First-principles data

HSE06 with spin-orbit coupling where it matters, averaged at 300 K, over all directions predicts that RhSCl (P$\bar{3}$m1, no. 164) has an average hole effective mass (HSE06) of 1.50 m0.
GGA-PBEsol predicts that Sc$_3$B$_4$Se (R$\bar{3}$m, no. 166) has a ρ of 4.47 g/cm3, a signed distance to the hull of all other phases (positive above) of 102 meV per atom and a DOS at E$_F$ of 0.38 per eV per atom.